| formula | symmetry | theory | result |
|---|---|---|---|
| Ag<sub>6</sub>MgY<sub>5</sub> | Immm | r²SCAN | EFG tensor eigenvalue V<sub>zz</sub> for Mg -0.10 ×10²¹ V/m²; η<sub>Q</sub>(Mg) 0.85; modulus of the magnesium nuclear quadrupole coupling e²Qq/h 0.461 MHz; highest ν<sub>NQR</sub>(Mg) 0.125 MHz |
| monoclinic thallium rhodium uranium selenide Tl2Rh2USe6 | C2/m | r²SCAN+rVV10 | EFG tensor eigenvalue V<sub>zz</sub> for Tl -13.5 ×10²¹ V/m²; η<sub>Q</sub>(Tl) 0.01; EFG tensor eigenvalue V<sub>zz</sub> for Rh 0.46 ×10²¹ V/m²; η<sub>Q</sub>(Rh) 0.52 |
| ZnYSi | P6<sub>3</sub>/mmc | r²SCAN | EFG tensor eigenvalue V<sub>zz</sub> for Zn 3.19 ×10²¹ V/m²; η<sub>Q</sub>(Zn) 0.00; modulus of the zinc nuclear quadrupole coupling e²Qq/h 9.41 MHz; highest ν<sub>NQR</sub>(Zn) 2.82 MHz; EFG tensor eigenvalue V<sub>zz</sub> for Si -0.46 ×10²¹ V/m²; η<sub>Q</sub>(Si) 0.00 |
| RhCdTlCl<sub>6</sub> | P312 | r²SCAN+rVV10 | EFG tensor eigenvalue V<sub>zz</sub> for Tl -6.79 ×10²¹ V/m²; η<sub>Q</sub>(Tl) 0.00; EFG tensor eigenvalue V<sub>zz</sub> for Cd 3.24 ×10²¹ V/m²; η<sub>Q</sub>(Cd) 0.00; EFG tensor eigenvalue V<sub>zz</sub> for Rh 0.29 ×10²¹ V/m²; η<sub>Q</sub>(Rh) 0.00 |
| V5Ni4P4 | I4/m | r²SCAN | EFG tensor eigenvalue V<sub>zz</sub> for Ni -2.44 ×10²¹ V/m²; η<sub>Q</sub>(Ni) 0.58; modulus of the nickel nuclear quadrupole coupling e²Qq/h 9.56 MHz; highest ν<sub>NQR</sub>(Ni) 5.04 MHz; EFG tensor eigenvalue V<sub>zz</sub> for P 1.34 ×10²¹ V/m²; η<sub>Q</sub>(P) 0.86 |
| Ag<sub>6</sub>YLa<sub>2</sub> | P6/mmm | r²SCAN | EFG tensor eigenvalue V<sub>zz</sub> for Ag 10.7 ×10²¹ V/m²; η<sub>Q</sub>(Ag) 0.39 |
| Ni<sub>2</sub>YSrAs<sub>2</sub> | P-3m1 | r²SCAN | EFG tensor eigenvalue V<sub>zz</sub> for Sr -3.56 ×10²¹ V/m²; η<sub>Q</sub>(Sr) 0.00; modulus of the strontium nuclear quadrupole coupling e²Qq/h 26.3 MHz; highest ν<sub>NQR</sub>(Sr) 4.38 MHz; EFG tensor eigenvalue V<sub>zz</sub> for Y -1.29 ×10²¹ V/m²; η<sub>Q</sub>(Y) 0.00 |
| BiAlCl6 | P21/c | r²SCAN+rVV10 | EFG tensor eigenvalue V<sub>zz</sub> for Bi -54.1 ×10²¹ V/m²; η<sub>Q</sub>(Bi) 0.33; modulus of the bismuth nuclear quadrupole coupling e²Qq/h 552 MHz; highest ν<sub>NQR</sub>(Bi) 91.2 MHz; EFG tensor eigenvalue V<sub>zz</sub> for Al -0.80 ×10²¹ V/m²; η<sub>Q</sub>(Al) 0.49 |
| Hg<sub>3</sub>TlSe<sub>2</sub> | C2/m | r²SCAN+rVV10 | EFG tensor eigenvalue V<sub>zz</sub> for Tl -3.15 ×10²¹ V/m²; η<sub>Q</sub>(Tl) 0.31 |
| DyK<sub>2</sub>SbTe<sub>4</sub> | P2/m | r²SCAN+rVV10 | EFG tensor eigenvalue V<sub>zz</sub> for Sb 2.30 ×10²¹ V/m²; η<sub>Q</sub>(Sb) 0.59; modulus of the antimony nuclear quadrupole coupling e²Qq/h 30.3 MHz; highest ν<sub>NQR</sub>(Sb) 8.57 MHz |
| HfNi<sub>2</sub>Sb | P6<sub>3</sub>/mmc | r²SCAN | EFG tensor eigenvalue V<sub>zz</sub> for Ni -3.10 ×10²¹ V/m²; η<sub>Q</sub>(Ni) 0.00; modulus of the nickel nuclear quadrupole coupling e²Qq/h 12.1 MHz; highest ν<sub>NQR</sub>(Ni) 6.07 MHz; EFG tensor eigenvalue V<sub>zz</sub> for Hf -5.13 ×10²¹ V/m²; η<sub>Q</sub>(Hf) 0.00 |
| Sr<sub>3</sub>InB<sub>3</sub>O<sub>9</sub> | R-3 | r²SCAN | EFG tensor eigenvalue V<sub>zz</sub> for Sr 4.24 ×10²¹ V/m²; η<sub>Q</sub>(Sr) 0.90; modulus of the strontium nuclear quadrupole coupling e²Qq/h 31.3 MHz; highest ν<sub>NQR</sub>(Sr) 4.86 MHz; EFG tensor eigenvalue V<sub>zz</sub> for B 2.72 ×10²¹ V/m²; η<sub>Q</sub>(B) 0.19 |